{"compound": "TcCu49Ge6", "space_group": "Pmm2", "system": "(001) surface", "method": "r²SCAN", "H2O adsorption energy ΔE_ads in the molecular state from r2SCAN [eV]": -0.78}
{"compound": "orthorhombic B3 Lu1 Pt1", "space_group": "No. 63", "system": "(010) surface", "method": "r²SCAN", "H2O adsorption energy ΔE_ads in the molecular state from r2SCAN [eV]": -0.55}
{"compound": "orthorhombic B1 Fe1 Ni1", "space_group": "No. 69", "system": "(311) surface", "method": "r²SCAN", "H2O adsorption energy ΔE_ads in the molecular state from r2SCAN [eV]": -0.53}
{"compound": "monoclinic Au9 N16 Ti24", "space_group": "No. 8", "system": "(001) surface", "method": "r²SCAN", "H2O adsorption energy ΔE_ads in the molecular state from r2SCAN [eV]": -0.28}
{"compound": "hexagonal B3 Ni1 Sc1", "space_group": "No. 187", "system": "(0001) surface", "method": "r²SCAN", "H2O adsorption energy ΔE_ads in the molecular state from r2SCAN [eV]": -0.72}
{"compound": "rhombohedral Pt1 Ru3", "space_group": "No. 166", "system": "(0001) surface", "method": "r²SCAN", "H2O adsorption energy ΔE_ads in the molecular state from r2SCAN [eV]": -0.26}
{"compound": "trigonal B12 Ga4 Hf12 Sn5", "space_group": "No. 150", "system": "(0001) surface", "method": "r²SCAN", "H2O adsorption energy ΔE_ads in the molecular state from r2SCAN [eV]": -0.65}
{"compound": "cubic Cu2 Ni5 Zn6", "space_group": "No. 217", "system": "(110) surface", "method": "r²SCAN", "H2O adsorption energy ΔE_ads in the molecular state from r2SCAN [eV]": -0.54}
{"compound": "tetragonal Mn1 N1", "space_group": "No. 75", "system": "(001) surface", "method": "r²SCAN", "H2O adsorption energy ΔE_ads in the molecular state from r2SCAN [eV]": -0.47}
{"compound": "TaNb2C3", "space_group": "I4/mmm", "system": "(001) surface", "method": "r²SCAN", "H2O adsorption energy ΔE_ads in the molecular state from r2SCAN [eV]": -0.67}
{"compound": "Nd6O7Se2", "space_group": "P-3m1", "system": "(01-13) surface", "method": "r²SCAN", "H2O adsorption energy ΔE_ads in the molecular state from r2SCAN [eV]": -0.81}
{"compound": "hexagonal Hf9 N16 Si8", "space_group": "No. 193", "system": "(0001) surface", "method": "r²SCAN", "H2O adsorption energy ΔE_ads in the molecular state from r2SCAN [eV]": -0.15}